First-principles data

* MoSi2C3 [P3m1], N substituting for C (site 1 of 6), 1 in 24: DFT-PBE length of lattice vector a 3.101 angstrom, lattice constant c 16.22 angstrom, average of the 4 shortest interatomic distances from the doping site 1.989 angstrom, per-atom volume change ΔV/V_0 -0.355 %
* In5GaP3As3 [Cm]: SCAN mean atomic volume 25.9 Å³/atom
* cubic ordered Nb3Al0.5In0.5 [Pm-3]: DFT-PBE density of states within about 0.4 eV of the Fermi energy 1.287 states/eV per atom, largest normal-mode wavenumber at the simulation cell's Brillouin-zone center 271.7 cm⁻¹
* Nb [Im-3m], (110) surface, 11.7 Å film: DFT-PBE mean nearest-neighbor separation 2.799 angstrom, vertical distance between the film's topmost and bottommost nuclei 9.147 angstrom, smallest interatomic separation 2.783 angstrom